{"compound": "a-InGaZnO4 obtained at a quenching rate of 270 K ps⁻¹", "system": "O atom (bonded to 1 In and 2 Ga; 3.90 Å from the defect) at interstitial H (charge +1; as a hydroxyl; nearest metals Ga at 2.5 Å, Zn at 2.5 Å, Ga at 2.7 Å, Ga at 3.4 Å and In at 3.4 Å)", "method": "LAK on r2SCAN geometries", "remark": "such values missed their lab check; a learned potential made the glass; the sign means little, as η is near 1", "electric quadrupole coupling constant C_Q of the O-17 nucleus [MHz]": 4.32}